DFT results

Formula	Space group	Case	Theory	Remark	Result
gas-phase reaction LiEt → Li + Et	-	-	CCSD(T)//PBE0-D3(BJ)	not checked against measurements	bond strength as the dissociation enthalpy at T = 298 K 168.2 kJ/mol
Ta at the Mo site of a free-standing 2H-phase Janus MoSSe monolayer	-	-	rev-vdW-DF2	such values missed their lab check	charge-state transition level (−/0) referenced to the VBM 0.47 eV; charge-state transition level (−/0) under the CBM 1.14 eV; (0/-1) transition level referenced to vacuum -5.39 eV
α-quartz SiO2(0001) with 9.7 geminal silanols per nm²	-	band of the Si-O stretch of OH bonded to Si (the higher in wavenumber of 2 such; one mode per cell), 1.4 nm² cell	rev-vdW-DF2	-	mean internuclear distance r of the bonds taking part in the stretch 1.632 Å
SiO2-covered Si(001) (model #2)	-	Si atom (bonded to 1 H at 1.49 Å and 3 Si at 2.27 to 2.33 Å; 1.2 Å into the Si from the interface) in a stack	HSE06	one small model of the interface	net charge on Si from ground-state IAO population analysis 0.00 e
aqueous cleavage of the Si-N bond of Si(NH2)2F-NHSiH3 (a cluster model of silicon nitride) by H2O2 (keeping its O-O bond)	-	3 further explicit waters, etchant at 1 mol/L, associative path	ωB97M-V/SMD//B3LYP-D4	this method missed its lab check	G(reactant complex) − G(separated reactants) at 25 °C 21.7 kJ/mol; relative Gibbs energy of TS1 (Si-O formation, 25 °C, separated reactants taken as zero) 43.5 kJ/mol; Gibbs free energy of the first intermediate (adduct) relative to the separated reactants at 25 °C 32.0 kJ/mol; G(INT2, adduct) − G(separated reactants) at 25 °C 52.4 kJ/mol; Gibbs free energy of the third intermediate (adduct) relative to the separated reactants at 25 °C -21.3 kJ/mol; ΔG(INT4) vs. separated reactants (adduct, 25 °C) 2.1 kJ/mol
wurtzite AlN	No. 186	Cl-on-N substitution (Cl_N), charge 0, atom: Cl with 4 Al at 2.12 to 2.36 Å and 3 N at 2.73 Å, part of the defect	HSE06 ΔSCF on r2SCAN geometries	such values missed their lab check, which had only other elements	Cl 2p binding energy minus that of chlorine substituting for nitrogen in charge state +2 -2.63 eV
bare, unpassivated (-111) surface of the monoclinic polymorph of HfO2	-	C atom (bonded to 3 F and C; one of 2 alike) of intact adsorbed hexafluoroacetylacetone (enol), coverage 0.76 per nm²	HSE06 ΔSCF on r2SCAN+rVV10 geometries	not checked against measurements; at best metastable, as a reacted form is lower	ΔEB(C 1s) relative to the free Hhfac molecule's C bonded to 3 F and C (non-H neighbours at 1.34, 1.34, 1.34 and 1.52 Å) -1.48 eV
gaseous Te(NH2)(NEtMe)⁻	-	doublet, anion of: amido(ethylmethylamido)tellurium	ωB97X-D3(BJ)	-	zero-point vibrational energy 3.623 eV
substitutional nitrogen impurity (N_O) in amorphous InGaZnO4	-	at an O site originally bonded to Ga at 1.83 Å, Ga at 1.85 Å, Zn at 1.96 Å, Fermi level at the conduction band minimum, against ½N2 and ½O2	HSE06	a learned potential made the glass; not checked against measurements, and a related check on crystals missed; a single hole may be bound too weakly; one site in one model	E_form, charge state 0 4.56 eV
GaN capped with SiO2 on its polar surfaces	-	Ga atom (bonded to 4 N at 1.88 to 2.29 Å; 2.0 Å from the defect's centre; 5.8 Å into the GaN from the interface at the N face (000-1) of GaN) at interstitial H (charge +1; 4.7 Å into the GaN from the interface at the Ga face (0001) of GaN) in a stack	PBEsol ΔSCF on HSE06 geometries	atoms' shifts narrowly missed their lab check; one small model of the interface	change in the same atom's Ga 2p binding energy on introducing the defect 1.02 eV; initial-state contribution to the Ga 2p core-level shift relative to the same atom without the defect 1.12 eV; Ga 2p ΔBE, final-state part (with defect minus without, same atom) -0.10 eV
dimer-reconstructed Si0.5Ge0.5(100) bearing OH on Si and H on Ge in all dimers, in an alternating left-right pattern along the row	-	O atom (in C5H8O2; bonded to H and C; donating an H bond to O) of reacted acetylacetone (enol) (inserted into a surface Ge-Si bond), coverage 0.82 per nm²	HSE06 ΔSCF on r2SCAN+rVV10 geometries	not checked against measurements; one random arrangement of the alloy; other products may be lower	core-level O 1s binding-energy shift (relative to O bonded to H and C in gaseous Hacac) -1.36 eV
parallel-aligned van der Waals bilayer of WSi2N4 with an AbBcBbA bottom layer and a BcCaCcB top layer	-	sites lettered from the bottom, anions in capitals, doped by two symmetric gates, carriers at 300 K, atoms held fixed, steps are vacuum above minus below, each extrapolated to the plane midway between the outermost atoms	LDA	the same calculation in r2SCAN+rVV10 missed its lab check	Δφ (3×10¹³ holes/cm²) 15.0 mV; Δφ (1×10¹³ holes/cm²) 42.4 mV; Δφ (0.3×10¹³ holes/cm²) 93.2 mV; electrostatic potential difference across the undoped stack 138.8 mV; electrostatic potential step Δφ at a 2D electron density of 0.3×10¹³ cm⁻² 83.9 mV; electrostatic potential step Δφ at a 2D electron density of 1×10¹³ cm⁻² 26.7 mV
amorphous MoO3 with 4.1 OH/nm² (model of the native oxide on Mo)	-	reaction O-H* + MoCl5 → O-MoCl4* + HCl at a full inhibitor layer of 3-hexyne (bound by hexyne + H* → C6H11*; 2.7 per nm²), less one molecule per cell,, 1.46 nm² cell, gas at 10 Pa	transition-state theory on rev-vdW-DF2//r2SCAN+rVV10	not checked against measurements; from a constrained structure, not a true saddle; one patch of a glass that a learned potential made; the constraint may raise the top; the products lie above the transition state; with estimated vibrations	log10(r_net / s⁻¹) per site at 250 °C, competing reactions neglected 1.2; log10(r_net / s⁻¹) per site at 400 °C, competing reactions neglected 1.2; log10(r_net / s⁻¹) per site at 550 °C, competing reactions neglected 1.0
AlCl3 adsorbed on InP(100)-(2×2), ending in P dimers with one H each	-	coverage 0.72 per nm², intact	r2SCAN+rVV10	-	surface distortion energy 0.28 eV; adsorbate distortion energy 0.69 eV; interaction energy of the deformed adsorbate and surface -2.80 eV; ΔEc,nl on adsorption (nonlocal dispersion term) -0.34 eV; zero-point vibrational energy difference upon adsorption 0.01 eV; highest harmonic ν̃ of the adsorbate 561 cm-1
O-vacancy defect in an a-Ga-Zn-O film composition of Ga:Zn = 2:1 (atomic)	-	168-atom sample no. 8	HSE06 (relaxed in HSE06) + transition-state theory with r2SCAN prefactors	a learned potential made the glass; not checked against measurements; the highest saddle's energy is only estimated; corrected for the glass's own relaxation	log₁₀(D / cm² s⁻¹) at 100 °C for EF = E_CBM, including trapping at q = 0 -35.2; log₁₀(D / cm² s⁻¹) at 200 °C for EF = E_CBM, including trapping at q = 0 -28.0; log₁₀(D / cm² s⁻¹) at 300 °C for EF = E_CBM, including trapping at q = 0 -23.3; log₁₀(D / cm² s⁻¹) at 400 °C for EF = E_CBM, including trapping at q = 0 -20.0
polar o-Hf0.5Zr0.5O2 with 6.25% of the cations replaced by Ga and 1.56% of the O sites left vacant as compensation	-	(001) film at +1% biaxial strain, one quasi-random Hf15Zr15Ga2O63 cell	r²SCAN	not checked against measurements	mean strain-clamped static permittivity, electronic plus ionic 26.3; εzz^S (static, z along the film normal) 29.3; mean high-frequency relative permittivity 4.80; static dielectric constant along the long a axis at fixed strain 20.9; ε22(0), electronic plus ionic, at fixed strain 28.7; κ along the polar axis c (static, fixed strain) 29.3
indium zinc oxide (amorphous, 1 In per 1 Zn)	-	Zn atom (bonded to 3 O; to 4 O without the defect; 3.11 Å from the defect) at interstitial H (charge -1; as a hydroxyl; nearest metals In at 2.6 Å, In at 2.7 Å, In at 2.7 Å, Zn at 2.9 Å and Zn at 3.1 Å)	r²SCAN	such values missed their lab check; a learned potential made the glass; metals trap two of the electrons, and in HSE06 such forms are almost never as stable as charge +1; includes a lasting rearrangement of the glass	C_Q(⁶⁷Zn) 21.1 MHz; asymmetry parameter η of the electric field gradient tensor 0.18
amorphous Ga2O3	-	O atom (bonded to 3 Ga at 1.83 to 1.95 Å), defect-free, quenched sample 2	r2SCAN with semicore states	such values missed their lab check; a learned potential made the glass	¹⁷O quadrupole coupling C_Q (eQV_zz/h) 6.85 MHz
rutile GeO2	P42/mnm	interstitial B	r2SCAN with HSE06 band edges	a lower state may be missing	maximum stable charge state, q_max 3 e; lower limit of the stable charge states 0.00 e
Si	Fd-3m	ordered alloy with In on 1 of 16 Si sites, neutral Si15In cell of symmetry F-43m, in shear on (111) along [11-2], other stresses relaxed	r²SCAN	not checked against measurements; earlier instabilities weren't tested	ideal shear strength (first maximum of the true stress) 7.52 GPa; shear strain (engineering) at peak stress 31.5 %; solute-induced relative change in the ideal shear strength (ISS) of the host -20.4 %
gas-phase dissociative electron attachment e⁻ + Si(NMe2)3(NEtMe) → Si(NMe2)2(NEtMe)⁻ + NMe2	-	-	PBE0-D3(BJ)//ωB97X-D3(BJ)	not checked against measurements	thermodynamic energy threshold E_thr at 0 K 3.08 eV
elementary step CH2NH* + * → CHNH* + H* on Ru(10-11)	-	-	rev-vdW-DF2	-	dTS(C-H), breaking bond 1.53 Å; modulus of the imaginary harmonic frequency of the transition structure on a rigid slab 764 cm-1; net atomic Bader charges summed over the adsorbate in the transition state -0.57 e; ΔZPE‡ (forward) -0.09 eV
S at the Σ3 (111) symmetric tilt boundary about [1-10] in bcc Mo	-	interstitial, 2.91 solute atoms per nm²	PBEsol + Landauer transport	the same calculation in r2SCAN missed its lab check on pure metals' clean boundaries; may not be converged	impurity-induced excess boundary resistance (resistance × area) 0.175 fΩ m²; specific resistance 0.947 fΩ m²; R̄ 54.2 %; ballistic Landauer conductance per unit area 0.5728 ×10¹⁵ S/m²
extra Sb atom in organosilicate glass (SiCOH), CH2 bridge fraction 25%	-	mean over cells' lowest sites	r2SCAN+rVV10 on r2SCAN geometries	not checked against measurements; the glass is a bond-switching model; inside a band	charge-state transition level (2+/3+) referenced to the VBM -0.73 eV; charge-state transition level (+/2+) referenced to the VBM -0.19 eV